Computed values

When fluorine diffusion along the CSL heterointerface of Rh(111) and Al-terminated α-phase Al2O3(0001) (matched at 3:1 surface cells, rotated by 30°, Al2O3 strained by -2.2% and -2.2%) is calculated with RPBE (remark: the same calculation in r2SCAN missed its lab check; an idealized interface; some host atoms leave their sites in the lowest form; the cell's two interfaces act on each other across the thin layer), the energy of F in the interstitial position above its ground-state configuration there is 1.89 eV.